{"formula": "bare Ir(111)", "case": "ordered monolayer of the thiol C2H6S (R-SH → RS* + ½ H2, R = ethyl), 3.93 molecules per nm², 1 per cell", "xc": "optB88-vdW on rev-vdW-DF2 geometries", "remark": "not checked against measurements; noisy by about 0.05 eV", "work function of the uncoated surface [eV]": 5.77}